Rb₂CdFCl₃ (space group Immm, No. 71) / r2SCAN (remark: doubtful) / orientationally averaged effective hole mass (harmonic average): 1.239 m_e
AlMo4 (space group I4/m) / PBEsol / calculated electronic band gap: 0.0 eV